Calculated properties

crystal; symmetry; case; functional; remark; result
a-Al2O3 slab with 7.2 surface OH per nm²; -; "reaction O-H* + MoO2Cl2 → O-MoO2Cl* + HCl at a full inhibitor layer of chlorotrimethylsilane (bound by SiMe3Cl + H* → SiC3H9* + HCl; 2.7 per nm²), less one molecule per cell,, cell footprint 1.11 nm², gas pressure set to 10 Pa"; transition-state theory on optB88-vdW//r2SCAN+rVV10; "not checked against measurements; one patch of a glass that a learned potential made; the slab has a lower form; with estimated vibrations"; "Arrhenius activation energy of the reaction from the adsorbed state (400 °C) 1.09 eV; log10 of the rate constant of the reaction from the adsorbed state in s⁻¹ (400 °C) 5.1; log10 of the reverse rate constant in s⁻¹ (400 °C) 8.0; Arrhenius activation energy of desorption of the gaseous product (400 °C) 0.39 eV; log10 of the rate constant of desorption of the gaseous product in s⁻¹ (400 °C) 12.7; log10 of the reaction probability per collision (400 °C) -4.2"
reaction 31 NiCp2(g) + 12 SiHCl3(g) + 167 H2(g) → Ni31Si12(s) + 155 C2H4(g) + 36 HCl(g); -; -; ωB97M(2) with measured sublimation enthalpies and rev-vdW-DF2's formation energy of the solid; the same calculation in ωB97M-V missed its lab check; reaction enthalpy at 298 K 9.00 eV
free-standing (111) slab of polar orthorhombic (Pca21) ZrO2 with 3 cation layers; -; polar along c, 1×2 lateral cell, O²⁻ excess on the positive face and equal deficit on the negative face, each 1 per 92 Å²; one-shot HSE06 on r2SCAN+rVV10 orbitals and geometries; "not checked against measurements; the k-mesh can miss a band edge"; "electron affinity (from the bulk band edge, polarization's positive face) 2.37 eV; electron affinity (from the bulk band edge, polarization's negative face) 2.25 eV"
gas-phase reaction InH2(OEt) → InH3 + MeCHO; -; -; CCSD(T)//PBE0-D3(BJ); not checked against measurements; activation enthalpy at 298 K (one step) 109.8 kJ/mol
polar orthorhombic HfO2 (space group 29) with cation-site Al at 6.25% and compensating O vacancies on 1.56% of the O sublattice; -; (001) epitaxial film, +2% biaxial strain, alloy modeled by one Hf30Al2O63 SQS; LDA; not checked against measurements; "mean static permittivity (at fixed strain) 24.2; static permittivity normal to the film (at fixed strain) 25.4; mean optical permittivity 5.04; static permittivity along the long axis a (at fixed strain) 20.2; static permittivity along b (at fixed strain) 26.9; static permittivity along the polar axis c (at fixed strain) 25.4"
InAs:Be (F-43m, [Be] = 1.1×10²¹ cm⁻³, 6.25% of the In sublattice); -; neutral dopants in a periodic supercell, lattice constants fixed at the undoped r2SCAN+rVV10 values, without SOC; TASK on r2SCAN geometries; not checked against measurements; "shift of the valence band edge on doping (aligned at the host's cores) 0.062 eV; spectral weight kept by the valence band edge 96 %; share of the valence band edge on Be 0.6 %; shift of the conduction band edge on doping (aligned at the host's cores) 0.127 eV; spectral weight kept by the conduction band edge 99 %; share of the conduction band edge on Be 2.2 %"
oxygen interstitial (O_i) in a-In-Ga-Zn-O with In:Ga:Zn = 10:1:1; -; site with a peroxide configuration at q = 0, O–Zn = 2.00 Å and O–In = 2.14 Å on one O, O–In = 2.17 and 2.41 Å on the other, E_F at the CBM, referenced to ½O2; HSE; "a learned potential made the glass; not checked against measurements, and a related check on crystals missed; a single hole may be bound too weakly; one site in one model; a lower form of another sort isn't counted"; formation energy (charge -1) 0.52 eV
diamond cubic silicon; Fd-3m; Zr_i defect, charge +2, spin 1, about C3v symmetry, nucleus: Si with 4 Si at 2.33 to 2.36 Å, 4.85 Å from the atom with the most spin, mean of 3 alike; DD-PBE0 on HSE06 geometries; the isotropic part lacks core polarization; "isotropic ²⁹Si hyperfine coupling a -10.3 MHz; axial ²⁹Si hyperfine coupling b (A∥ = a + 2b) -0.79 MHz"
Ta(CH3)2(NH3)Cl2* → Ta(CH3)2Cl2* + NH3* on the N-terminated ε-TaN(10-11) surface; -; -; RPBE//rev-vdW-DF2; this method puts whole depositions too far uphill; reaction energy (each species adsorbed separately) -0.60 eV
the aqueous equilibrium [Zr(OH)4(H2O)2] + H2NSO3⁻ + H⁺ ⇌ [Zr(H2NSO3)(OH)3(H2O)3]; -; ligand, in any protonation state: sulfamate; PBE0-D3(BJ)/SMD//B3LYP-D4 with 12 explicit outer waters; not checked against measurements, and ωB97M-V/SMD's mean absolute error on binding constants is 1.8 log units; log10 of the equilibrium constant at 25 °C 4.7
clean Al(111) surface after uptake of 7.3 Cl atoms/nm²; -; reaction 1/2 Cl2(g) → Cl(surface), 0.83 nm² surface cell; RPBE//r2SCAN+rVV10; "r2SCAN+rVV10 missed its lab check; a rebuilt layer, which a real surface needn't reach"; "mean reaction energy (from zero up to this coverage) -1.89 eV; mean reaction energy (from 4.8 per nm² up to this coverage) -1.90 eV"
wurtzite GaN with B on 8.33% of the cation sites; -; (0001) film at -3% biaxial strain, one quasi-random Ga44B4N48 cell, single domain; r²SCAN; not checked against measurements; "elastic constant C11 441 GPa; elastic constant C12 185 GPa; elastic constant C13 112 GPa; elastic constant C33 454 GPa; elastic constant C44 99 GPa"